First-principles data

Q: What does r²SCAN give for orthorhombic Sr3In5 (Cmcm, #63)?
A: The ΔE_f is -0.60 eV atom⁻¹.

Q: What does r2SCAN+rVV10 give for orthorhombic Nb3WSe2S6 (Imm2, #44)?
A: The ΔE_f is -1.07 eV atom⁻¹.

Task: estimate the r2SCAN+rVV10 result for orthorhombic (NH4)2Cd3(SO4)3(OH)2·2H2O (Cmc2_1, #36).
Answer: ΔE_f -1.20 eV atom⁻¹

Q: What does r2SCAN+rVV10 give for monoclinic K2PmScSe4 (P2/m, #10)?
A: The ΔE_f is -1.95 eV atom⁻¹.

Q: What does r2SCAN+rVV10 give for monoclinic Ba6N3Se (P2_1/m, #11)?
A: The ΔE_f is -0.99 eV atom⁻¹.

Task: estimate the r²SCAN result for rhombohedral Sr4Au2Zn (R-3m, #166).
Answer: ΔE_f -0.50 eV atom⁻¹

Task: estimate the r²SCAN result for Ac2AgAu3 (Pmm2).
Answer: ΔE_f -0.79 eV atom⁻¹

Q: What does r²SCAN give for tetragonal Ti12CoIn3 (P4/mmm, #123)?
A: The ΔE_f is -0.15 eV atom⁻¹.

Q: What does r²SCAN give for monoclinic Sc8CoGa2 (C2/m, #12)?
A: The ΔE_f is -0.30 eV atom⁻¹.

Task: estimate the r²SCAN result for rhombohedral La6CoRh2Ir (R3, #146).
Answer: ΔE_f -0.49 eV atom⁻¹

Q: What does r²SCAN give for beta-TiPt?
A: The ΔE_f is -0.83 eV atom⁻¹.

Q: What does r²SCAN give for orthorhombic TiCo5 (Cmmm, #65)?
A: The ΔE_f is -0.10 eV atom⁻¹.

Q: What does r2SCAN+rVV10 give for tetragonal BaSbSe2F (P4/nmm, #129)?
A: The ΔE_f is -1.89 eV atom⁻¹.

Task: estimate the r²SCAN result for rhombohedral YRh4GaSn2 (R-3m, #166).
Answer: ΔE_f -0.68 eV atom⁻¹

Task: estimate the r²SCAN result for Ca2Ir2ZnGe3 (Cm).
Answer: ΔE_f -0.58 eV atom⁻¹

Q: What does r²SCAN give for monoclinic YbP5 (P2_1/m, #11)?
A: The ΔE_f is -0.53 eV atom⁻¹.

Task: estimate the r²SCAN result for tetragonal Mg4Rh3Pd (I4/mmm, #139).
Answer: ΔE_f -0.55 eV atom⁻¹

Task: estimate the r²SCAN result for orthorhombic NdAu2In4 (Pnma, #62).
Answer: ΔE_f -0.53 eV atom⁻¹

Task: estimate the r²SCAN result for orthorhombic MnRhGe (Pnma, #62).
Answer: ΔE_f -0.51 eV atom⁻¹

Task: estimate the r2SCAN+rVV10 result for monoclinic Na2Sr3PaSe6 (C2/m, #12).
Answer: ΔE_f -1.97 eV atom⁻¹

Q: What does r²SCAN give for orthorhombic Ba2HgF8 (Immm, #71)?
A: The ΔE_f is -2.77 eV atom⁻¹.

Task: estimate the r²SCAN result for trigonal Ba3MgGe2O8 (P-3, #147).
Answer: ΔE_f -2.68 eV atom⁻¹

Q: What does r²SCAN give for tetragonal SrCu9Sn4 (I4/mcm, #140)?
A: The ΔE_f is -0.15 eV atom⁻¹.

Task: estimate the r²SCAN result for monoclinic V2Rh5Pt5 (C2/m, #12).
Answer: ΔE_f -0.37 eV atom⁻¹

Task: estimate the r2SCAN+rVV10 result for monoclinic ReOF2 (C2/m, #12).
Answer: ΔE_f -2.00 eV atom⁻¹

Task: estimate the r²SCAN result for rhombohedral K6CuF12 (R-3, #148).
Answer: ΔE_f -2.28 eV atom⁻¹

Q: What does r2SCAN+rVV10 give for triclinic C19H24N4O3 (P1, #1)?
A: The ΔE_f is -0.20 eV atom⁻¹.

Q: What does r²SCAN give for orthorhombic Hf2ZrC3 (Pnma, #62)?
A: The ΔE_f is -1.05 eV atom⁻¹.

Q: What does r²SCAN give for tetragonal Sc4TiIn5 (P4/mmm, #123)?
A: The ΔE_f is -0.49 eV atom⁻¹.

Task: estimate the r²SCAN result for Hf2N2Te (P-3m1).
Answer: ΔE_f -1.63 eV atom⁻¹

Task: estimate the r²SCAN result for hexagonal Hf4AuSnN2 (P-6m2, #187).
Answer: ΔE_f -1.15 eV atom⁻¹

Task: estimate the r²SCAN result for monoclinic Ca8Ga2Si (C2/m, #12).
Answer: ΔE_f -0.34 eV atom⁻¹